First-principles data

Calculations on a surface Si atom (bonded to H and 2 Si, and to Br of the adsorbate; level with the adsorbate-free surface's top heavy atom; one of 2 alike) beside reacted Br2 (split into 2 × Br (on Si)) on Si(100)-(2×1) with two H atoms per dimer, one at each end (surface coverage 0.85 nm⁻²) with r2SCAN ΔSCF on r2SCAN+rVV10 geometries (remark: its lab check passed, but had no case like this; other products may be lower) yield a core-level Si 2p3/2 binding energy (from the vacuum level of the adsorbate-free surface, calibrated to one measured line) of 104.82 eV, a core-level Si 2p3/2 binding-energy shift (relative to the substrate's own line) of 0.97 eV, an initial-state part of the Si 2p3/2 shift (relative to the substrate's own line) of 0.54 eV and a final-state (screening) part of the Si 2p3/2 shift (relative to the substrate's own line) of 0.43 eV.
Calculations on a Si atom (in C2H7OSi; bonded to O and 2 C, and to O of the surface) of the adsorbed product of the step O-SiMe2(NMe2)* + H2O → O-SiMe2(OH)* + HNMe2 (earlier: SiMe2(NMe2)2 binds at O-H and loses NMe2 as HNMe2) on α-cristobalite SiO2(101) with 4.9 single silanols per nm² (coverage 0.61 per nm²) with PBEsol ΔSCF on r2SCAN+rVV10 geometries (remark: its lab check passed, but had no case like this; the product may have lower forms) yield a core-level Si 2p3/2 binding energy (from the vacuum level of the adsorbate-free surface, calibrated to one measured line) of 107.14 eV and a core-level Si 2p3/2 binding-energy shift (relative to the substrate's own line) of -1.26 eV.